Compound & Symmetry & Case & Functional & Remark & Result & experimental value \\
\hline
BaCaSi & Pnma & - & DFT-HSE06 & - & calculated band gap 0.67 eV & - \\
(110)-oriented Ca$_{4}$Au$_{5}$In surface & P4/mmm & film thickness 10.1 Å & MS0 & doubtful: it includes the strain energy of another functional's geometry & surface energy 0.62 J/m2 & - \\
YbPd$_{3}$ & Pm$\bar{3}$m & - & DFT-r2SCAN & doubtful & transverse speed of sound in a polycrystal 1.901 km/s; elastic Debye temperature 247.6 K & - \\
NbTeSeI$_{2}$ & C2/m & - & MACE-MPA-0+D3(BJ) (machine-learned potential) & - & shear modulus (Hill average) 14.63 GPa; Young's modulus (Hill average) 37.77 GPa; Poisson's ratio (Hill average) 0.291 & - \\
SrCuF4 & I4/mcm & neutral F vacancy, 24-atom cell & DFT-r2SCAN & - & mean outward shift of the defect site's first shell of neighbours -0.002 Å; largest shift of a host atom 0.402 Å & - \\
CuSn$_{2}$GaO$_{4}$ & C2/m & point defect F$_{\mathrm{O}}$ (next to 1 Ga and 3 Sn), site fraction 1/16 & DFT-r2SCAN & - & lattice constant a 11.89 Å; lattice constant b 3.171 Å; lattice constant c 6.113 Å; mean distance from the doped site to its 4 nearest neighbours 2.344 Å; change in volume per atom -0.816 % & - \\
(11$\bar{2}$0)-oriented BaTlSb surface & P6$_{3}$mc & film thickness 9.7 Å & HISS+SOC & - & ionization energy 3.56 eV & - \\
Pd$_{3}$NiSn$_{6}$ & P2$_{1}$/c & point defect V$_{\mathrm{Sn}}^{0}$ (next to 1 Ni, 4 Pd and 4 Sn), 40-site supercell & DFT-r2SCAN & - & mean outward shift of the defect site's first shell of neighbours 0.002 Å; largest shift of a host atom 0.969 Å & - \\
ordered In$_{0.5}$Ga$_{0.5}$Se & Pmn2$_{1}$ & point defect Pb$_{\mathrm{In}}$, with 12.5% lead & DFT-PBEsol & - & lattice constant a 3.981 Å; lattice constant b 4.385 Å; lattice constant c 10.77 Å; mean distance from the doped site to its 4 nearest neighbours 2.846 Å; change in volume per atom -0.868 % & - \\
(0001)-oriented V$_{4}$Mo surface & R$\bar{3}$m & film thickness 17.4 Å & r2SCAN+SOC & - & work function 3.83 eV & - \\
(100)-oriented K$_{4}$AgCl$_{5}$ surface & I4 & film thickness 4.8 Å & N12-SX & - & ionization energy 5.66 eV & - \\
SrMg2Rh2 & I4/mmm & neutral Rh vacancy, 25-atom cell & DFT-r2SCAN & - & mean outward shift of the defect site's first shell of neighbours 0.047 Å; largest shift of a host atom 0.077 Å & - \\
(110)-oriented zinc orthostannate surface & Cmmm & film thickness 14.4 Å & SCAN+rVV10 & - & electron affinity 4.86 eV & Zn2SnO4 (Fd-3m): electron affinity = 4.1 eV \\
HfTi$_{2}$VSe$_{8}$ & P2/m & atomically thin sheet, 1L nanosheet & rVV10 & - & density of states within about 0.2 eV of the Fermi level 0.435 states/eV per atom; spin polarisation near the Fermi level 76.58 %; largest spin moment on one atom 1.216 μB & - \\
(110)-oriented SrPbSe$_{2}$ surface & P4/mmm & film thickness 12.3 Å & DFT-HSE06 & - & calculated band gap 1.83 eV & - \\
(110)-oriented MgYNiCu surface & F$\bar{4}$3m & film thickness 6.9 Å & HISS+SOC & - & density of states within about 0.2 eV of the Fermi level 0.536 states/eV per atom & - \\
Ti$_{3}$MoGa$_{2}$ & Cmmm & - & DFT-r2SCAN & - & volume 15.6 Å³/atom & - \\
W$_{3}$Si$_{5}$C$_{8}$ & Pm & point defect B$_{\mathrm{C}}$ (site 7 of 8), site fraction 1/16 & DFT-HSE06 & - & density of states within about 0.4 eV of the Fermi level 0.214 states/eV per atom & - \\
Ta2WMoS8 & P3m1 & - & r2SCAN+D3(BJ) & - & lattice constant a 3.245 Å; lattice constant c 24.58 Å & - \\
Mg5Zn4 & I4/mmm & (100) surface, 13.1 Å film & HSEsol & doubtful: it includes the strain energy of another functional's geometry & surface energy 0.81 J/m2 & - \\
Li4TeO5 & P-1 & N substituting for O (site 5 of 5), 1 in 20 & DFT-HSE06 & - & substitution energy 5.23 eV & - \\
Sr$_{2}$Au$_{4}$AlSn$_{3}$ & P$\bar{4}$m2 & point defect V$_{\mathrm{Sr}}^{0}$, 30-site supercell & DFT-r2SCAN & - & density of states within about 0.4 eV of the Fermi level 0.409 states/eV per atom & - \\
Pb$_{3}$TeSeBr$_{2}$ & P$\bar{1}$ & - & DFT-r2SCAN & - & volume 36.6 Å³/atom & - \\
Hf3Zr2VN6 & P4mm & neutral N vacancy (site 4 of 6), 48-atom cell, from the pure elements & r2SCAN+rVV10 & not the ground state; doubtful: it includes the strain energy of another functional's geometry & defect formation energy 4.11 eV & - \\